When gaseous P(OEt)3 (name: triethoxyphosphine) is calculated with ωB97M-V//ωB97X-D3(BJ) (remark: not checked against measurements), the VIE is 8.95 eV and the AIE is 7.89 eV.
We ran RPBE on Ru4 cluster adsorbed on the bare TiN(111) surface with Ti termination (lowest-energy geometry found, no chemical reaction with the support) (remark: the same calculation in r2SCAN+rVV10 missed its lab check; a larger cell may hold a lower, longer shape; the slab's magnetism may be an artefact) and found that its per-atom energy with the bulk metal as zero is 0.03 eV, its per-atom atomisation energy of the adsorbed cluster into gas-phase atoms, leaving the clean slab is 5.94 eV and its energy cost of dividing into two surface-bound clusters with 2 and 2 atoms is 0.01 eV.
When the isolated neutral B–Hf diatomic system (lowest-lying state found, measured from the free-atom dissociation limit) is calculated with scalar-relativistic CCSD(T) (remark: not checked against measurements; lacks spin-orbit coupling, which matters here), the potential energy of interaction with the atoms 0.7 Å apart is 185.5 eV, the potential energy of interaction with the atoms 0.8 Å apart is 110.1 eV, the potential energy of interaction with the atoms 0.9 Å apart is 65.34 eV, the potential energy of interaction with the atoms 1 Å apart is 39.02 eV, the potential energy of interaction with the atoms 1.1 Å apart is 23.62 eV and the potential energy of interaction with the atoms 1.4 Å apart is 4.664 eV.
We ran PBE0-D3(BJ)//ωB97X-D3(BJ) on dissociative ionization of gaseous As(O)H into AsO + H⁺ + 2 e⁻ by electron impact (remark: not checked against measurements) and found that its thermochemical threshold E_th(0 K) is 16.05 eV.